{"formula": "monoclinic Ag1 Ca2 Zn1", "sg": "P2_1/m", "xc": "r2SCAN", "remark": "metallic, and in good metals electrons carry most of the heat", "B/G ratio": 2.50, "longitudinal wave speed cL [km/s]": 3.75, "sound velocity vT (shear mode) [km/s]": 1.92, "average speed of sound [km/s]": 2.15, "Debye temperature [K]": 214, "lower limit of lattice thermal conductivity [W/mK]": 0.47}
{"formula": "(C4H10N2)(C6H6O2)", "sg": "P-1", "xc": "r²SCAN+rVV10", "B/G ratio": 2.36, "longitudinal wave speed cL [km/s]": 4.34, "sound velocity vT (shear mode) [km/s]": 2.26, "average speed of sound [km/s]": 2.52, "Debye temperature [K]": 378, "lower limit of lattice thermal conductivity [W/mK]": 1.2}
{"formula": "tetragonal Ge2 Nb1 Ti1 Y2", "sg": "P-4m2", "xc": "r2SCAN", "remark": "metallic, and in good metals electrons carry most of the heat", "B/G ratio": 1.72, "longitudinal wave speed cL [km/s]": 5.36, "sound velocity vT (shear mode) [km/s]": 3.06, "average speed of sound [km/s]": 3.40, "Debye temperature [K]": 367, "lower limit of lattice thermal conductivity [W/mK]": 0.84}
{"formula": "hexagonal Ag3 Al2 Mg1", "sg": "P6_3/mmc", "xc": "r2SCAN", "remark": "metallic, and in good metals electrons carry most of the heat", "B/G ratio": 4.13, "longitudinal wave speed cL [km/s]": 4.10, "sound velocity vT (shear mode) [km/s]": 1.75, "average speed of sound [km/s]": 1.98, "Debye temperature [K]": 229, "lower limit of lattice thermal conductivity [W/mK]": 0.64}
{"formula": "monoclinic Hg1 S2 Zn1", "sg": "Cm", "xc": "r2SCAN", "B/G ratio": 2.91, "longitudinal wave speed cL [km/s]": 4.02, "sound velocity vT (shear mode) [km/s]": 1.95, "average speed of sound [km/s]": 2.19, "Debye temperature [K]": 231, "lower limit of lattice thermal conductivity [W/mK]": 0.55}
{"formula": "orthorhombic Ba2 In1 Zn2", "sg": "Immm", "xc": "r2SCAN", "remark": "metallic, and in good metals electrons carry most of the heat", "B/G ratio": 1.87, "longitudinal wave speed cL [km/s]": 2.90, "sound velocity vT (shear mode) [km/s]": 1.62, "average speed of sound [km/s]": 1.81, "Debye temperature [K]": 170, "lower limit of lattice thermal conductivity [W/mK]": 0.34}
{"formula": "Y6SiAs2Se3", "sg": "C2/m", "xc": "r2SCAN", "remark": "metallic, and in good metals electrons carry most of the heat", "B/G ratio": 1.50, "longitudinal wave speed cL [km/s]": 5.26, "sound velocity vT (shear mode) [km/s]": 3.13, "average speed of sound [km/s]": 3.46, "Debye temperature [K]": 355, "lower limit of lattice thermal conductivity [W/mK]": 0.76}
{"formula": "YPd12In3", "sg": "P4/mmm", "xc": "r2SCAN", "remark": "metallic, and in good metals electrons carry most of the heat", "B/G ratio": 3.62, "longitudinal wave speed cL [km/s]": 4.39, "sound velocity vT (shear mode) [km/s]": 1.97, "average speed of sound [km/s]": 2.22, "Debye temperature [K]": 261, "lower limit of lattice thermal conductivity [W/mK]": 0.72}